Task: estimate the HSE06 result for Ni7Zn3 (space group C2/m) (remark: doubtful: it includes the strain energy of another functional's geometry).
Answer: formation energy from the elements -0.14 eV/atom

Q: What does r²SCAN give for BaGa2Te4 (space group Cccm)?
A: The formation energy from the elements is -0.95 eV/atom.

Q: What does PET-MAD-S 1.6 (machine-learned potential) give for InGa4AlAs5N (space group P3, no. 143)?
A: The formation energy from the elements is -0.39 eV/atom.

Task: estimate the r²SCAN result for Zr5Se3S (space group Cm).
Answer: formation energy from the elements -1.33 eV/atom

Q: What does optB88-vdW give for a sheet of NbWS3Se (space group Pm, no. 6) (1-layer)?
A: The formation energy from the elements is -0.97 eV/atom.

Task: estimate the BEEF-vdW result for Zr5Se4 (space group I4/m, no. 87) (remark: doubtful: it includes the strain energy of another functional's geometry).
Answer: formation energy from the elements -1.10 eV/atom

Task: estimate the MACE-MPA-0 (machine-learned potential) result for Y2AlCo3 (space group R-3m).
Answer: formation energy from the elements -0.28 eV/atom

Task: estimate the r²SCAN+SOC result for ZrNbN2 (space group P63mc, no. 186).
Answer: formation energy from the elements -1.45 eV/atom

Q: What does PET-MAD-S 1.6 (machine-learned potential) give for Sr4In2Ga (space group R-3m, no. 166)?
A: The formation energy from the elements is -0.43 eV/atom.

Task: estimate the r²SCAN result for RbAgCl3 (space group C2/c).
Answer: formation energy from the elements -1.23 eV/atom

Q: What does PBEsol give for YCu4Zn2 (space group I4/mmm, no. 139)?
A: The formation energy from the elements is -0.23 eV/atom.

Q: What does RPA@r²SCAN give for TaVMnOs (space group I4/mmm, no. 139)?
A: The formation energy from the elements is -0.27 eV/atom.

Q: What does HSE06 give for ordered CsHgBrI0.5Cl1.5 (space group Pm, no. 6) (remark: doubtful: it relaxed to a cell whose proportions differ from the given one's by over 8%)?
A: The formation energy from the elements is -1.22 eV/atom.

Task: estimate the HSE06 result for ordered Hf0.75Ti0.25TaCr (space group P2/m, no. 10).
Answer: formation energy from the elements 0.54 eV/atom

Task: estimate the r²SCAN result for Y2Pt4AgAl3 (space group P-4m2, no. 115).
Answer: formation energy from the elements -1.06 eV/atom

Q: What does SG4 give for CdZnGe2As4 (space group I-4)?
A: The formation energy from the elements is -0.05 eV/atom.

Q: What does HSE06 give for ZnWSe4 (space group Pnc2, no. 30) (remark: doubtful: it includes the strain energy of another functional's geometry)?
A: The formation energy from the elements is -0.18 eV/atom.

Task: estimate the r²SCAN result for TaCo2In (space group Fm-3m, no. 225).
Answer: formation energy from the elements -0.16 eV/atom

Q: What does PBEsol give for Fr2PdH6 (space group Fm-3m, no. 225)?
A: The formation energy from the elements is -0.25 eV/atom.

Task: estimate the TM result for Pd2Ni2Zn3 (space group R-3m, no. 166) (remark: doubtful: it includes the strain energy of another functional's geometry).
Answer: formation energy from the elements -0.32 eV/atom

Q: What does MACE-MPA-0 (machine-learned potential) give for Ag4SnSe5 (space group I4/m)?
A: The formation energy from the elements is -0.14 eV/atom.

Task: estimate the PET-OMat-S (machine-learned potential) result for Fe3In4 (space group C2/m, no. 12).
Answer: formation energy from the elements 0.12 eV/atom

Q: What does MS0 give for Cs2Bi2O5 (space group P1, no. 1) (remark: doubtful: it includes the strain energy of another functional's geometry)?
A: The formation energy from the elements is -1.29 eV/atom.

Task: estimate the SCAN result for Cu2MnSiS4 (space group I-42m) (remark: doubtful: it includes the strain energy of another functional's geometry).
Answer: formation energy from the elements -0.71 eV/atom